DFT results

Calculations on an isolated W adatom on W(110) with in-surface Ta at a concentration of 1/4 ML with DFT (PBEsol) (remark: not checked against measurements; the added element's arrangement is assumed) yield an Ed (hopping, easiest direction) of 1.582 eV.

With RPBE, we obtain for a single Cu adatom on Co_1ML/Cu(100) (pseudomorphic) (remark: not checked against measurements; the added element's arrangement is assumed) an Ed (hopping, easiest direction) of 0.497 eV and an activation energy for adatom exchange with a surface atom of 0.336 eV.

Calculations on a single Au adatom on bare α-quartz SiO2(0001), closed by siloxane bridges with HSE06//r²SCAN+rVV10 (remark: the same calculation in r2SCAN+rVV10 missed its lab check on barriers) yield an Ed (hopping, easiest direction) of 0.000 eV and an activation energy for surface diffusion by hopping, second-lowest-barrier direction of 0.003 eV.

Calculations on a single W adatom on one layer of pseudomorphic Ag on Ru(0001) with DFT (PBEsol) (remark: not checked against measurements; the adatom is metastable, as it's lower once it enters or rearranges the surface; the added element's arrangement is assumed) yield an Ed (hopping, easiest direction) of 0.030 eV.

Calculations on a single Au adatom on Si(100)-(2×1):Cl (1 Cl per Si dimer atom) with r²SCAN+rVV10 (remark: this method missed its lab check on barriers; it lies within the top layers, so is no ordinary adatom) yield an Ed (hopping, easiest direction) of 0.081 eV.

With rev-vdW-DF2, we obtain for Rh/GaN(10-10) (single adatom, bare surface) (remark: the same calculation in r2SCAN+rVV10 missed its lab check on barriers) an Ed (hopping, easiest direction) of 0.246 eV and an activation energy for surface diffusion by hopping, second-lowest-barrier direction of 1.129 eV.

With RPBE, we obtain for an isolated Ir adatom on Ir(111) with in-surface Ga at a concentration of 1/4 ML (remark: not checked against measurements; the added element's arrangement is assumed) an Ed (hopping, easiest direction) of 0.332 eV and an activation energy for adatom exchange with a surface atom of 0.582 eV.

With RPBE, we obtain for a single Cu adatom on Co(0001) with Cu in a quarter of its top layer (remark: not checked against measurements; the added element's arrangement is assumed) an Ed (hopping, easiest direction) of 0.209 eV.

Calculations on a single molybdenum adatom on the (111) surface of TiN with a full monolayer of oxygen where the next nitrogen layer would be with rev-vdW-DF2 (remark: the same calculation in r2SCAN+rVV10 missed its lab check on barriers; an idealized termination) yield an Ed (hopping, easiest direction) of 1.366 eV.

With r²SCAN+rVV10, we obtain for a single Cu adatom on Mo(110) with Zn in a quarter of its top layer (remark: not checked against measurements; the added element's arrangement is assumed) an Ed (hopping, easiest direction) of 0.400 eV and an activation energy for adatom exchange with a surface atom of 0.827 eV.

Calculations on one Rh ad-atom on Rh(111), θ_O = 1/4 with RPBE (remark: not checked against measurements; the added element's arrangement is assumed) yield an Ed (hopping, easiest direction) of 0.419 eV.

With RPBE, we obtain for a single Bi adatom on Ni(111) (remark: the same calculation in r2SCAN+rVV10 missed its lab check on barriers) an Ed (hopping, easiest direction) of 0.060 eV.